a-InGaZnO4 (cooling rate 270 K/ps), In atom (bonded to 6 O; 3.46 Å from the defect) at an O vacancy holding one H (charge -1; as H on metal; the missing O was bonded to 2 In and 1 Ga; nearest metals In at 1.8 Å, Ga at 2.1 Å, In at 2.4 Å, In at 3.5 Å and Ga at 3.5 Å) | HSE06 on r2SCAN geometries (remark: such values missed their lab check, which had only other elements; a learned potential made the glass; it may ionize in a larger cell; metals trap two of the electrons, and in HSE06 such forms are almost never as stable as charge +1; the sign means little, as η is near 1) | quadrupole coupling C_Q of ¹¹⁵In: -208 MHz
the aqueous conversion of [Cu(CN)(H2O)4]⁺ (square pyramidal, doublet, ligand bound by 1 C) to [Cu(CN)(H2O)3]⁺ (square planar, doublet, ligand bound by 1 C), balanced by liquid water; ligand, in any protonation state: cyanide | PBE0-D3(BJ)/SMD//B3LYP-D4 with no outer waters (remark: not checked against measurements) | standard Gibbs energy change at 25 °C: 13.9 kJ/mol
gaseous MoClI3 | PBE0-D3(BJ)//ωB97X-D3(BJ) (remark: the singlet is spin-contaminated, so the true gap may be twice this) | energy of the singlet relative to the triplet: 33.7 kJ/mol
c-In2O3, vanadium substituting for In, In site surrounded by 6 O atoms averaging 2.19 Å away, m_tot(q = +1) = 1 μB, m_tot(q = 0) = 2 μB | r2SCAN (remark: one charge would lose its carrier to a band; such energies were too low in their lab check) | vertical photoionization energy (electron release from charge 0): 0.63 eV
Si–N bond-breaking reaction of Si(NH2)3-N(SiH3)2 (a cluster representing silicon nitride) with HF and H3PO4 in water, associative route in 1 M pre-associated etchant with 3 extra explicit solvent waters | B3LYP-D4/C-PCM (remark: this method missed its lab check; probably overstates the barrier, as another protonated group would leave first; ωB97M-V's Si-N barriers are far below those from measured etch rates) | Gibbs energy rise at 25 °C (between the two points that set ωB97M-V's barrier): 119.6 kJ/mol
splitting of CH3N(CH)CH2CN(CH)CH3* into CH3N(CH)CCH2* + CH3NCH* on the mixed aluminum/cobalt-terminated CoAl(110) surface | RPBE//rev-vdW-DF2 (remark: not checked against measurements) | reaction energy (each species adsorbed separately): -1.07 eV
bare Ru(0001), band of the wag of CH2 bonded to C and S (mixed with the rock of CH3 bonded to C; one mode per cell) at the reacting site after the step EtSH → SEt* + H* (EtSH dissociates at a bond to H), 1.0 nm² cell | rev-vdW-DF2 (remark: such values missed their lab check in r2SCAN+rVV10; the product may have lower forms) | harmonic wavenumber: 1197 cm-1
(2×1) Si(001) with H termination everywhere else, band of the antisymmetric Ge-H stretch of GeH3 bonded to Ge (2 modes per cell) at the reacting site after the step GeH4(g) → GeH3* + H* (at the two atoms of one dimer (bare Ge and bare Ge)), 2.4 nm² surface cell | PBEsol (remark: not checked against measurements; the product may have lower forms) | infrared intensity (per cell, field normal to the surface): 16 km/mol
β-Si3N4(0001) terminated with 6.0 NH2 and 6.0 NH per nm², at an adsorbed HCl coverage of 1.3 per nm², 1.50 nm² supercell | rev-vdW-DF2//r2SCAN+rVV10 | shift of the vacuum level from the unmodified surface (against the potential deep in the slab): 1.67 eV
the reaction CH2CH* → CH2* + CH* on Si-terminated C54-TiSi2(111) | harmonic transition-state theory on RPBE//rev-vdW-DF2 | log10 of the forward rate constant in s⁻¹ (200 °C): 1.9 | log10 of the forward rate constant in s⁻¹ (300 °C): 3.9 | log10 of the forward rate constant in s⁻¹ (400 °C): 5.3 | log10 of the backward rate constant in s⁻¹ (300 °C, per site at unit coverages): 6.4
α-cristobalite SiO2(101) with a single-silanol density of 4.9 nm⁻², band of the O-H stretch of hydrogen-bonded OH bonded to Si (the higher in wavenumber of 2 such; one mode per cell) at the reacting site after the step O-H* + Hf(OMe)4 → O-Hf(OMe)3* + MeOH, 1.6 nm² surface cell | r2SCAN+rVV10 (remark: the product may have lower forms) | mean length of the stretching bonds: 0.982 Å | Cartesian force constant between the bond's two atoms (along the bond): 40.2 eV/Å² | hydrogen-bond length from H to O: 1.80 Å
single Fe atom on free-standing ML h-BN with an B-rich 5-7 tilt grain boundary (B-B bonds, misorientation 21.8°) | rev-vdW-DF2 on r2SCAN+rVV10 geometries (remark: not checked against measurements; assumes that the spin changes freely) | barrier to pass through the sheet from where it lands (from above): 1.41 eV | barrier to pass through the sheet from where it lands (from below): 1.10 eV